formula; space group; theory; enthalpy of formation [eV/atom]; experiment
MnFe2As; P4/mmm; r²SCAN; -0.07; -
CaIrInH6; F-43m; r²SCAN; -0.30; -
CsAsS2O8; P1; r²SCAN+rVV10; -1.55; -
InZrS2; R3m; r²SCAN; -1.30; -
Y2Ni2In; Cmmm; r²SCAN; -0.54; -
BaSrH3; Pm-3m; BEEF-vdW; -0.33; -
TlBiO2; R-3m; r²SCAN; -0.90; -
Li2PbGeO4; I-42m; r²SCAN; -1.88; -
CuZnP; F-43m; r²SCAN; -0.14; -
LiBe2BS4; Pmn21; r²SCAN; -1.05; -
ThPt2Be2; I4/mmm; r²SCAN; -0.86; -
KLiMg3O4; Cm; r²SCAN; -2.46; -
SrCu2Ge2; I4/mmm; r²SCAN; -0.40; -
Si2N2IBr; Pc; r²SCAN+rVV10; -1.01; -
WMoSe2S2; P-6m2; r²SCAN+D4; -0.80; -
NaPbSn; P-6m2; r²SCAN; -0.15; -
Na4Al3Si3O12Cl; P-43n; r²SCAN; -2.92; formation enthalpy = -13458 kJ/mol for Na8Al6Si6O24Cl2 (sodalite, 298.15 K)
nickel diarsenide (NiAs2); C2/c; r²SCAN+rVV10; -0.19; -
NaMn2AuP2; I4mm; HSE06; -0.56; -
TaMoB4; P6/mmm; r²SCAN; -0.48; -
CsTi2As2H; P4/mmm; PBEsol; -0.65; -
pyrochlore Sc2Si2O7; Fd-3m; r²SCAN; -3.37; -
KYTe2; R-3m; r²SCAN+rVV10; -1.67; -
thorium nitride fluoride (ThNF); R-3m; HSE06; -2.99; -